Calculated properties

crystal; space group; method; result
C8H14N4S; P-1; r2SCAN+rVV10; "nearest-neighbour H–N distance 1.03 angstrom; nearest-neighbour C–H distance 1.09 angstrom; nearest-neighbour C–N distance 1.29 angstrom; nearest-neighbour C–S distance 1.68 angstrom"
Nb12IrSn3; Pmmm; r²SCAN; "n(Sn 5p) per atom summed over filled states 2.8; normalized first moment of the occupied Sn 5p projected density of states about EF -3.37 eV"
LiMn2SnO6; P1; r2SCAN+U shifted to the HSE06 gap; "theoretical excess of the optical onset over the energy gap 0.41 eV; lowest photon energy with direct absorption coefficient α_dir ≥ 10 μm⁻¹ 2.15 eV; direct optical absorption coefficient α at λ = 589 nm 6.8 per μm; limiting efficiency of a 0.5-micrometre-thick solar cell based on the direct absorption spectrum 20.3 %"
Ba2(OH)2IBr; P3m1; r2SCAN shifted to the HSE06 gap with spin–orbit coupling; "long-wavelength limit of the optical refractive index n∞ 1.77; high-frequency relative permittivity 3.12; refractive index n (λ = 589 nm) 1.80; long-wavelength Δn 0.032; birefringence value (Δn) at λ = 589 nm 0.033; Abbe number (νd) 32"
KCeCuTe3; Cmcm; r2SCAN+rVV10; "hole effective mass along [100] 0.57 mₑ; mh* (∥ c) 2.7 mₑ; hole eff. mass (b direction) 17 mₑ"
CsNaCoI4; P2_1/m; r2SCAN+U+rVV10; "average Bader volume per Cs atom 40.6 Å³; average Bader volume per Na atom 11.2 Å³; average Bader volume per Co atom 14.9 Å³; average Bader volume per I atom 53.2 Å³"
MgCrV(PO4)2F2; P-1; r2SCAN+U; "n(O 2p) per atom summed over filled states 5.1; oxygen 2p band centre (filled states only, valence band top at zero) -4.32 eV; n(F 2p) per atom summed over filled states 5.7; fluorine 2p band centre (filled states only, valence band top at zero) -5.95 eV"
Mg2ZrPd2; Cmmm; r²SCAN; "mean atoms-in-molecules (AIM) charge on Mg 1.16 e; mean atoms-in-molecules (AIM) charge on Zr 1.48 e; mean atoms-in-molecules (AIM) charge on Pd -1.90 e"
β-MnB4O7; -; r2SCAN+U; electron m* (∥ c) 23 mₑ
ordered La4Sb1.5P1.5; C2; r2SCAN+rVV10; "mean atoms-in-molecules (AIM) charge on La 1.32 e; mean atoms-in-molecules (AIM) charge on Sb -1.68 e; mean atoms-in-molecules (AIM) charge on P -1.84 e"
FeGa2Se3S; P1; r²SCAN; net magnetic moment μ 0.00 μ_B/atom
Li2Mo3S4; P1; r2SCAN shifted to the HSE06 gap; "theoretical excess of the optical onset over the energy gap 0.13 eV; lowest photon energy with direct absorption coefficient α_dir ≥ 10 μm⁻¹ 2.40 eV; direct optical absorption coefficient α at λ = 589 nm 0.00 per μm; limiting efficiency of a 0.5-micrometre-thick solar cell based on the direct absorption spectrum 15.4 %"
Sr3AuSn3Bi2; P-62m; r2SCAN+rVV10; "interband contribution to ε2 at 0.5 eV 50; interband contribution to ε2 at 0.75 eV 32; interband contribution to ε2 at 1 eV 30; interband contribution to ε2 at 1.25 eV 16; interband contribution to ε2 at 1.5 eV 12; interband contribution to ε2 at 2 eV 16"
AgPb2Br5; C2/c; r2SCAN+rVV10 shifted to the HSE06 gap; "long-wavelength limit of the optical refractive index n∞ 2.32; high-frequency relative permittivity 5.39; refractive index n (λ = 589 nm) 2.44; long-wavelength Δn 0.069; birefringence value (Δn) at λ = 589 nm 0.087; Abbe number (νd) 14"
ScMgPdIn; F-43m; r²SCAN; "σ_abs/V for a small spherical nanoparticle in water at λ = 400–700 nm 14 μm²/μm³; σ_abs/V for a small spherical nanoparticle in water at λ = 700–1350 nm 3.0 μm²/μm³"
RhPdZnSn; I-4m2; r²SCAN; "σ_abs/V for a small spherical nanoparticle in water at λ = 400–700 nm 19 μm²/μm³; σ_abs/V for a small spherical nanoparticle in water at λ = 700–1350 nm 8.3 μm²/μm³"
CeFe4As12; Im-3; r²SCAN; "orbital-resolved DOS at EF for Ce 5d (eV⁻¹ per Ce atom) 0.006; orbital-resolved DOS at EF for Ce 4f (eV⁻¹ per Ce atom) 0.96; orbital-resolved DOS at EF for Fe 3d (eV⁻¹ per Fe atom) 0.035; orbital-resolved DOS at EF for As 4s (eV⁻¹ per As atom) 0.001; orbital-resolved DOS at EF for As 4p (eV⁻¹ per As atom) 0.007"
WFeB; Pnma; r²SCAN; "mean atoms-in-molecules (AIM) charge on W 0.85 e; mean atoms-in-molecules (AIM) charge on Fe 0.17 e; mean atoms-in-molecules (AIM) charge on B -1.02 e"
C14H15BrN2O; P-1; r2SCAN+rVV10 shifted to the HSE06 gap; "lowest photon energy with direct absorption coefficient α_dir ≥ 1 μm⁻¹ 4.19 eV; theoretical excess of the optical onset over the energy gap 0.04 eV; lowest photon energy with direct absorption coefficient α_dir ≥ 10 μm⁻¹ 4.19 eV; direct optical absorption coefficient α at λ = 589 nm 0.00 per μm; limiting efficiency of a 0.5-micrometre-thick solar cell based on the direct absorption spectrum 0.0 %"
Y6PdTe5; C2/m; r2SCAN+rVV10; "reflectance at 450 nm 25 %; reflectance at 550 nm 23 %; reflectance at 633 nm 27 %; reflectance at 650 nm 28 %"
HfPdAl; Pnma; r²SCAN; "interband contribution to ε2 at 0.5 eV 62; interband contribution to ε2 at 0.75 eV 45; interband contribution to ε2 at 1 eV 45; interband contribution to ε2 at 1.25 eV 28; interband contribution to ε2 at 1.5 eV 21; interband contribution to ε2 at 2 eV 16"
Ca2TaN3; Cmce; r2SCAN with spin–orbit coupling; "valence-band spin-splitting energy 0.00 meV; VB spin-splitting coefficient α 0.00 eV Å; spin splitting of the conduction band 0.00 meV; conduction-band spin-splitting coefficient α 0.00 eV Å"
FrNi2Se3; R-3m; r2SCAN+rVV10; "theoretical Eg (direct) 0.50 eV; theoretical Eg^SOC 0.44 eV; theoretical direct gap Eg,dir with spin-orbit coupling included 0.44 eV"
BaSn2S5; Pccn; r2SCAN+rVV10; "C11 106 GPa; C12 32.3 GPa; C13 19.2 GPa; C22 65.5 GPa; C23 27.5 GPa; C33 47.0 GPa"
SrAgP; I4_1md; HSE; "theoretical Eg (direct) 0.85 eV; theoretical Eg^SOC 0.55 eV"
KInZrF6; P-31c; HSE; theoretical VBM–CBM gap 4.31 eV
RbLiMoCl6; C2; r2SCAN+U+rVV10; "VB effective density of states at 300 K 1.3e+20 cm^-3; E(VB) − E(VB−1) in the spin channel of the valence-band maximum 0.10 eV; separation of the valence-band edges of the two spin channels 0.72 eV"
BaAg3Si; I4mm; r²SCAN; "n(Ba 5p) per atom summed over filled states 6.0; normalized first moment of the occupied Ba 5p projected density of states about EF -13.73 eV; n(Ag 4d) per atom summed over filled states 9.8; normalized first moment of the occupied Ag 4d projected density of states about EF -4.98 eV; n(Si 3p) per atom summed over filled states 3.7; normalized first moment of the occupied Si 3p projected density of states about EF -2.43 eV"
Na2ZnSi2O6; Fdd2; r²SCAN; energy separation ΔE to the next valence band 0.00 eV
GeSeCl2; Pnna; r2SCAN+rVV10; "average Bader volume per Ge atom 13.2 Å³; average Bader volume per Se atom 33.3 Å³; average Bader volume per Cl atom 33.4 Å³"
PuHCl5; C2/c; r2SCAN+rVV10 shifted to the HSE06 gap; "b-axis refractive index at 589 nm 1.87; refractive index (589 nm, 25° from c) 1.96; index of refraction at 589 nm along a principal axis tilted 53° from a 2.16"
BaPb2HgF8; Pmmm; r²SCAN; volume 17.1 Å³/atom